DFT results

formula & space group & system & theory & remark & result \\
\hline
MgZn3Te4 & P-43m & +1.5% biaxial strain in the (110) plane & r2SCAN & - & density 4.986 g/cm³; mean distance to the nearest neighbour 2.684 Å; shortest distance from Mg to its first shell of neighbours 2.774 Å; longest distance from Mg to its first shell of neighbours 2.788 Å; strain normal to the (110) plane -1.072 % \\
LuCu4In & F-43m & +2.4% biaxial strain in the (001) plane & HSE06 & - & calculated band gap 0.00 eV \\
LiSrAs & P4/nmm & - & WC & - & calculated smallest direct gap 0.805 eV \\
Na4Br3I & I-42m & - & TASK & - & electron effective mass 0.45 m_e \\
MgSc₂GeO₆ & P3̄m1, trigonal & ε_biax = -0.8% in the (0001) plane & PBEsol & without LO-TO splitting & highest zone-center phonon 777 cm-1 \\
TiAgB & Cmcm, orthorhombic & ε_biax = -1.2% in the (100) plane & PBEsol & doubtful & energy relative to the unstrained cell 2.802 meV/atom \\
TeSe₂ & C2/m, monoclinic & +1% uniaxial strain parallel to [001] & optB86b-vdW & doubtful: it relaxed to a cell whose proportions differ from the given one's by over 8% & volume 26.9 Å³/atom \\
Hf₄AgSnN₂ & P6̄m2, hexagonal & - & PET-OMat-S (machine-learned potential) & - & formation energy -0.99 eV/atom \\
Zr₂TiVN₄ & P3m1, trigonal & - & PET-OMat-S (machine-learned potential) & - & lowest optical phonon at the zone centre (negative if imaginary) 104.0 cm⁻¹ \\
In₃Al₂P₂As₃ & Imm2, orthorhombic & - & optB88-vdW & - & volume 25.7 Å³/atom \\
Na2MnSnI6 & R3 & - & HISS & without LO-TO splitting & highest zone-center phonon 146 cm-1 \\
Li₂MnSnSe₄ & I4̄, tetragonal & ε_biax = +3% in the (001) plane & SCAN & - & largest spin moment on one atom 4.399 μB \\
CaPtNiGa2 & I-4m2 & - & r2SCAN & - & resistivity times mean free path, ρλ (along c) 13.56 10⁻¹⁶ Ω m² \\
VNi & P2₁/m, monoclinic & -0.8% uniaxial strain parallel to [010] & PBEsol & - & volume 11.4 Å³/atom \\
SrPb₄Se₅ & Immm, orthorhombic & - & PET-MAD-S 1.6 (machine-learned potential) & - & formation energy -1.03 eV/atom \\
Lu₂RuNi₃ & R3̄m, rhombohedral & ε_biax = -3.6% in the (101̄0) plane & PBEsol & - & density of states within about 0.2 eV of the Fermi level 0.895 states/eV per atom; energy relative to the unstrained cell 31.79 meV/atom; mean in-plane stress, positive in tension -10.27 GPa \\
NaBC & P6₃/mmc, hexagonal & - & AM05 & - & volume 9.6 Å³/atom \\
Mg₃VO₄ & P2/c, monoclinic & ε_biax = -1.2% in the (100) plane & PBEsol & - & largest spin moment on one atom 1.960 μB; energy relative to the unstrained cell 2.956 meV/atom; mean in-plane stress, positive in tension -4.312 GPa \\
ScHfRuPt & F4̄3m, cubic & - & SOGGA & - & volume 16.7 Å³/atom \\
Ni₂Ga₂Sn & P3̄m1, trigonal & - & PBEsol & - & volume 15.1 Å³/atom \\
VIr & Pmma, orthorhombic & lattice fixed to that of CrIr & r2SCAN & - & density of states within about 0.2 eV of the Fermi level 1.169 states/eV per atom; mean Fermi velocity 3.163 10⁵ m/s \\
Ba₂ZnWS₆ & Fm3̄m, cubic & - & PBEsol & - & density of states within about 0.2 eV of the Fermi level 0.229 states/eV per atom \\
CuAuCdGeS3Te & P1 & - & PET-OMat-S (machine-learned potential) & - & formation energy -0.26 eV/atom \\
Sr2NiCuSb2 & P-6m2 & - & HISS & - & bulk modulus 57 GPa \\